First-principles data

Calculations on a wurtzite GaN(0001) capacitor with short-circuited W(110) electrodes (8 cation planes thick, bcc W strained to fit the film, single domain, planes counted from the interface that the polarization points away from) with r²SCAN+rVV10 (remark: not checked against measurements; an interface reacted) yield an avg. cation Bader charge, cation plane no. 1 of 1.25 e, an avg. cation Bader charge, cation plane no. 2 of 1.62 e, an avg. cation Bader charge, cation plane no. 3 of 1.62 e, an avg. cation Bader charge, cation plane no. 4 of 1.62 e, an avg. cation Bader charge, cation plane no. 5 of 1.62 e and an avg. cation Bader charge, cation plane no. 6 of 1.62 e. Calculations on a shorted capacitor of wurtzite AlN (0001) between Ni(110) electrodes (8 cation planes thick, fcc Ni strained to fit the film, abrupt single-domain model, planes counted from the interface that the polarization points away from) with r²SCAN+rVV10 (remark: not checked against measurements) yield an avg. cation Bader charge, cation plane no. 1 of 2.39 e, an avg. cation Bader charge, cation plane no. 2 of 2.40 e, an avg. cation Bader charge, cation plane no. 3 of 2.40 e, an avg. cation Bader charge, cation plane no. 4 of 2.40 e, an avg. cation Bader charge, cation plane no. 5 of 2.40 e and an avg. cation Bader charge, cation plane no. 6 of 2.40 e. Calculations on WZ ZnO(0001) between (0001)-oriented ruthenium plates with no voltage across them (8 cation planes thick, hcp Ru strained to fit the film, abrupt single-domain model, planes counted from the interface that the polarization points away from) with r²SCAN+rVV10 (remark: not checked against measurements) yield an avg. cation Bader charge, cation plane no. 1 of 1.25 e, an avg. cation Bader charge, cation plane no. 2 of 1.26 e, an avg. cation Bader charge, cation plane no. 3 of 1.27 e, an avg. cation Bader charge, cation plane no. 4 of 1.27 e, an avg. cation Bader charge, cation plane no. 5 of 1.27 e and an avg. cation Bader charge, cation plane no. 6 of 1.26 e. With r²SCAN+rVV10, we obtain for a shorted metal-ferroelectric-metal structure of Pca2_1 Hf$_{0.5}$Zr$_{0.5}$O$_{2}$(001) with Ir(110) as top and bottom electrodes (8 cation planes thick, ordered alloy, fcc Ir strained to fit the film, abrupt single-domain model, polarization counted from cubic fluorite, polarized from bottom to top, with one O moved from the film's outermost layer into the electrode at the top interface, one per 79 Å², neutral cell, planes counted from the interface that the polarization points away from) (remark: not checked against measurements; an electrode reconstructed; the defect is spread over several sites) an avg. cation Bader charge, cation plane no. 1 of 2.60 e, an avg. cation Bader charge, cation plane no. 2 of 2.67 e, an avg. cation Bader charge, cation plane no. 3 of 2.67 e, an avg. cation Bader charge, cation plane no. 4 of 2.67 e, an avg. cation Bader charge, cation plane no. 5 of 2.67 e and an avg. cation Bader charge, cation plane no. 6 of 2.67 e. Calculations on a shorted SrRuO$_{3}$(001)/PbTiO$_{3}$(001)/SrRuO$_{3}$(001) MFM stack (tetragonal P4mm ferroelectric, RuO$_{2}$ electrode termination) (17 cation planes thick, ending in PbO, cubic perovskite SrRuO3 strained to fit the film, abrupt single-domain model, with Sr in place of all the outermost cations at its top interface, polarized toward the top interface, planes counted from the interface that the polarization points away from) with r²SCAN+rVV10 (remark: not checked against measurements) yield an avg. cation Bader charge, cation plane no. 1 of 1.45 e, an avg. cation Bader charge, cation plane no. 2 of 2.31 e, an avg. cation Bader charge, cation plane no. 3 of 1.44 e, an avg. cation Bader charge, cation plane no. 4 of 2.32 e, an avg. cation Bader charge, cation plane no. 5 of 1.44 e and an avg. cation Bader charge, cation plane no. 6 of 2.32 e. With r²SCAN+rVV10, we obtain for a polar orthorhombic Hf$_{0.5}$Zr$_{0.5}$O$_{2}$(001) thin film (space group Pca2_1) with molybdenum (001) top and bottom electrodes shorted together (8 cation planes thick, ordered alloy, bcc Mo strained to fit the film, abrupt single-domain model, polarization counted from cubic fluorite, planes counted from the interface that the polarization points away from) (remark: not checked against measurements; the electrode is strained by up to 5.6%) an avg. cation Bader charge, cation plane no. 1 of 2.50 e, an avg. cation Bader charge, cation plane no. 2 of 2.67 e, an avg. cation Bader charge, cation plane no. 3 of 2.67 e, an avg. cation Bader charge, cation plane no. 4 of 2.67 e, an avg. cation Bader charge, cation plane no. 5 of 2.67 e and an avg. cation Bader charge, cation plane no. 6 of 2.67 e. With r²SCAN+rVV10, we obtain for a shorted capacitor of tetragonal (P4mm) BaTiO3 (001) between SrO-ended SrRuO3(001) electrodes (13 cation planes thick, ending in TiO2, cubic perovskite SrRuO3 strained to fit the film, abrupt single-domain model, planes counted from the interface that the polarization points away from) (remark: not checked against measurements) an avg. cation Bader charge, cation plane no. 1 of 2.30 e, an avg. cation Bader charge, cation plane no. 2 of 1.56 e, an avg. cation Bader charge, cation plane no. 3 of 2.30 e, an avg. cation Bader charge, cation plane no. 4 of 1.56 e, an avg. cation Bader charge, cation plane no. 5 of 2.30 e and an avg. cation Bader charge, cation plane no. 6 of 1.56 e. With r²SCAN+rVV10, we obtain for a wurtzite-phase AlN (0001) layer between two grounded O-terminated RuO$_{2}$ (101) contacts (8 cation planes thick, rutile RuO2 strained to fit the film, single domain, planes counted from the interface that the polarization points away from) (remark: not checked against measurements; an electrode reconstructed; an interface reacted) an avg. cation Bader charge, cation plane no. 1 of 2.42 e, an avg. cation Bader charge, cation plane no. 2 of 2.40 e, an avg. cation Bader charge, cation plane no. 3 of 2.40 e, an avg. cation Bader charge, cation plane no. 4 of 2.40 e, an avg. cation Bader charge, cation plane no. 5 of 2.40 e and an avg. cation Bader charge, cation plane no. 6 of 2.40 e. Calculations on a wurtzite Al$_{0.67}$Sc$_{0.33}$N (0001) film sandwiched between short-circuited SrO-terminated SrMoO$_{3}$(001) electrodes (8 cation planes thick, ordered alloy with zigzag chains of the rarer cation, cubic perovskite SrMoO3 strained to fit the film, abrupt single-domain model, planes counted from the interface that the polarization points away from) with r²SCAN+rVV10 (remark: not checked against measurements; an electrode reconstructed) yield an avg. cation Bader charge, cation plane no. 1 of 2.21 e, an avg. cation Bader charge, cation plane no. 2 of 2.23 e, an avg. cation Bader charge, cation plane no. 3 of 2.23 e, an avg. cation Bader charge, cation plane no. 4 of 2.23 e, an avg. cation Bader charge, cation plane no. 5 of 2.23 e and an avg. cation Bader charge, cation plane no. 6 of 2.23 e. With r²SCAN+rVV10, we obtain for a shorted capacitor of wurtzite AlN (0001) between SrO-ended SrMoO3(001) electrodes (8 cation planes thick, cubic perovskite SrMoO3 strained to fit the film, single domain, planes counted from the interface that the polarization points away from) (remark: not checked against measurements; an electrode reconstructed; an interface reacted) an avg. cation Bader charge, cation plane no. 1 of 2.39 e, an avg. cation Bader charge, cation plane no. 2 of 2.40 e, an avg. cation Bader charge, cation plane no. 3 of 2.40 e, an avg. cation Bader charge, cation plane no. 4 of 2.40 e, an avg. cation Bader charge, cation plane no. 5 of 2.40 e and an avg. cation Bader charge, cation plane no. 6 of 2.40 e. Calculations on a shorted capacitor of wurtzite ZnO (0001) between Si-ended NiSi2(111) electrodes (8 cation planes thick, fluorite-type NiSi2 strained to fit the film, abrupt single-domain model, planes counted from the interface that the polarization points away from) with r²SCAN+rVV10 (remark: not checked against measurements) yield an avg. cation Bader charge, cation plane no. 1 of 1.25 e, an avg. cation Bader charge, cation plane no. 2 of 1.27 e, an avg. cation Bader charge, cation plane no. 3 of 1.26 e, an avg. cation Bader charge, cation plane no. 4 of 1.26 e, an avg. cation Bader charge, cation plane no. 5 of 1.27 e and an avg. cation Bader charge, cation plane no. 6 of 1.27 e. With r²SCAN+rVV10, we obtain for a short-circuited MoSi$_{2}$(001)/Hf$_{0.5}$Zr$_{0.5}$O$_{2}$(001)/MoSi$_{2}$(001) capacitor with a ferroelectric Pca2_1 film and Si-terminated electrodes (8 cation planes thick, ordered alloy, tetragonal MoSi2 strained to fit the film, abrupt single-domain model, polarization counted from cubic fluorite, polarized from bottom to top, with one O vacancy in the outermost layer at the bottom interface, one per 53 Å², neutral cell, planes counted from the interface that the polarization points away from) (remark: not checked against measurements) an avg. cation Bader charge, cation plane no. 1 of 2.51 e, an avg. cation Bader charge, cation plane no. 2 of 2.67 e, an avg. cation Bader charge, cation plane no. 3 of 2.67 e, an avg. cation Bader charge, cation plane no. 4 of 2.67 e, an avg. cation Bader charge, cation plane no. 5 of 2.67 e and an avg. cation Bader charge, cation plane no. 6 of 2.67 e.